First-principles data

ordered Al0.5In0.5S [R-3m] by RPA@r2SCAN -> enthalpy of formation -1.03 eV/atom